CuIrS<sub>4</sub>Si (101) surface (No. 74), outermost layer Cu, subsurface 3 S, from the bulk band edges
functional: DFT-HSE06
ionisation energy: 6.57 eV

CuIrS<sub>4</sub>Sn (103) surface (No. 74), outermost layer Cu, subsurface 2 S, from the bulk band edges
functional: DFT-r2SCAN
ionisation energy: 5.54 eV